The reaction O-Sn(NMe2)3* + O3 → O-Sn(NMe2)2(NMeCH2-OOOH)* (oxidant's insertion; following O-H* + Sn(NMe2)4 → O-Sn(NMe2)3* + HNMe2; the grafted Sn is bonded to one O and one OH of the surface) on hydroxylated rutile SnO2(110) with 4.7 terminal and 4.7 bridging OH groups per nm² (1.29 nm² supercell) was studied in r²SCAN+rVV10 (remark: not checked against measurements; an electron probably moves on adsorption; sensitive to the slab's thickness; the starting surface has a lower form; the surface has already gained unpaired spins), where its adsorption energy before reaction, E(adsorbed) − E(separated) equals -0.98 eV. An O atom (bonded to 2 In and 1 Ga; 3.42 Å from the defect) at interstitial H (charge +1; as a hydroxyl; nearest metals In at 2.5 Å, In at 2.7 Å, In at 2.9 Å, In at 3.0 Å and In at 3.1 Å) in amorphous In-Ga oxide (In:Ga = 3:1) was studied in HSE06 on r²SCAN geometries (remark: such values missed their lab check; a learned potential made the glass), where its ¹⁷O quadrupole coupling C_Q (eQV_zz/h) equals 4.70 MHz. Within PBEsol on HSE06 geometries, Ga on Hf's site next to W on Hf's site in HfZrO4 (space group Pc) (polar orthorhombic phase, Hf and Zr in alternate (001) planes, charge -2, spin 3/2, about C1 symmetry, nucleus: Ga with 6 O at 1.93 to 2.19 Å, part of the defect, 3.52 Å from the atom with the most spin) (remark: the isotropic part lacks core polarization) is found to have a ⁶⁹Ga isotropic hyperfine coupling of 50.1 MHz and a b(⁶⁹Ga) (axial hf term, A∥ = a + 2b) of 0.60 MHz. Within HSE06 on r²SCAN geometries, an In atom (bonded to 6 O; 2.62 Å from the defect) at interstitial H (charge -1; as H on metal; nearest metals In at 1.8 Å, Ga at 1.9 Å, Ga at 2.3 Å, In at 2.6 Å and Ga at 3.7 Å) in amorphous multicomponent oxide with In, Ga and Zn cations in a mole ratio of 3:2:1 (remark: such values missed their lab check, which had only other elements; a learned potential made the glass; usually not the lowest form at this charge; includes a lasting rearrangement of the glass) is found to have a C_Q(¹¹⁵In) of -85 MHz. molybdenum at the coincidence-lattice interface between Ru(0001) and the N-terminated (000-1) face of wurtzite-structure AlN (one impurity atom per 0.76 nm², near-coincidence match of 4:3 surface cells, in-plane rotation 30°, misfit accommodated by straining AlN 0.5% and 0.5%) was studied in RPBE (remark: not checked against measurements; an idealized interface, with no sites tried inside the AlN), where its solute binding energy at the most stable site relative to a substitutional site in bulk Ru, negative if bound equals -0.54 eV. Within PBEsol ΔSCF on r²SCAN+rVV10 geometries, a C atom (bonded to 3 H and C; C-C 1.49 Å) of intact adsorbed acetylacetone (enol) on hydroxylated anatase TiO2(001) slab with 4.7 terminally bound OH per nm² of surface (surface concentration Γ = 0.78 nm⁻²) (remark: the real surface's full reconstruction is left out) is found to have a C 1s BE (vs. E_vac of the adsorbate-free surface, one-point calibration to experiment) of 290.37 eV. a Si dangling-bond defect with one Si-O and two Si-Si back bonds near the interface between the HfO2/SiO2 gate dielectric and Si(001) (model 2) (0.5 Å into the Si from interface 1, the upper (001) face of Si against SiO2, total charge 0, reaction: Si• + HF → Si-F + H) was studied in DFT-r2SCAN (remark: one path at one site in one model; the released atom ends up bonded, not free; not checked against measurements), where its transition-state energy relative to the isolated neutral dangling bond and gas-phase HF equals 0.61 eV and its ΔEFS vs. DB⁰ + HF(g) equals -2.42 eV. Within DFT-r2SCAN, C diffusion along the coincidence interface of Mo(110) with Si-terminated 3C-SiC(111) (6:5 surface unit cells, twist angle 19.5°, in-plane strain in SiC of 2.3% and 0.2%) (remark: this method missed its lab check; an idealized interface) is found to have a C_i migration barrier, [-111] direction of 1.21 eV and a C_i migration barrier, [1-12] direction of 1.71 eV. Within RPBE-D3(0) on r²SCAN+rVV10 geometries, one P atom on defective freestanding ML 1H-WS2 (single S vacancy in the top plane) (binding site reached on arrival from beneath) is found to have a total spin magnetic moment of 1 Bohr magnetons. The etch step (*Ge)(*GeH)GeBr2 → the surface without it + GeBr2(g) (GeBr2 leaving; once the site has reacted with 1 HBr) on Ge(110) with a monolayer of H (one on each outermost Ge atom) (cell area 1.36 nm²) was studied in transition-state theory on HSE06-D3(BJ)//r²SCAN+rVV10 (remark: r2SCAN+rVV10 missed its lab check on barriers), where its log (base 10) of the elementary rate constant for barrier crossing, in 1/s, at a temperature of 25 °C equals -4.9, its log (base 10) of the elementary rate constant for barrier crossing, in 1/s, at a temperature of 250 °C equals 3.3 and its log (base 10) of the elementary rate constant for barrier crossing, in 1/s, at a temperature of 600 °C equals 7.7. Carbon in an interstitial position adjacent to fluorine in an interstitial position (C(i)–F(i)) in diamond cubic silicon (M_tot = 1 μ_B at q = 0, M_tot = 0 μ_B at q = -1) was studied in HISS (remark: such values missed their lab check), where its vertical PL energy, conduction band electron captured by the defect at q = 0 equals 0.30 eV, its E_opt (vertical), electron photoionization to the conduction band from charge -1 equals 0.57 eV, its Eem^vert (h⁺ capture, initial q = -1) equals 0.85 eV and its E_abs for hole photoemission to the valence band from q = 0 (vertical) equals 1.12 eV. Al substituting for C at an intrinsic stacking fault (ISF) on (111) in cubic carbon (C) (space group No. 227) (net charge 0, dopant plus its carrier, as at high doping levels) was studied in r²SCAN (VASP) (remark: not checked against measurements), where its E_seg at the site nearest the fault plane, negative for binding equals -0.682 eV.